DFT results

Calculations on CdGa8In3 [P-4m2, #115] with PET-OMat-S (machine-learned potential) (remark: doubtful: the cell and its end members may not have kept one structure) yield a mixing enthalpy with respect to Fd-3m InGa2 and Fd-3m CdGa2 of -5.875 meV per atom.

With r²SCAN, we obtain for CdGa4In [I-4m2, #119] (remark: doubtful: the cell and its end members may not have kept one structure) a mixing enthalpy with respect to Fd-3m InGa2 and Fd-3m CdGa2 of -12.92 meV per atom.